{"compound": "dimerized silicon (100)-(2×1) with one Si–H bond per dimer atom", "system": "reaction Si-H* + Si2H6 → Si-SiH3* + SiH4 (ligand exchange on a hydrogen-ended surface), computational cell spanning 1.18 nm^2", "method": "transition-state theory on r2SCAN+rVV10", "remark": "not checked against measurements", "log10(k/s⁻¹) from the adsorbed state at 300 °C": -6.2, "log10(k/s⁻¹) from the adsorbed state at 400 °C": -3.4}